First-principles data

GdLu3S6 (P21/m) by r2SCAN + spin-orbit coupling → spin magnetisation 0.37 T
TlReCl6 (R-3) by r2SCAN+rVV10 → site moments (Re) 1.25 μB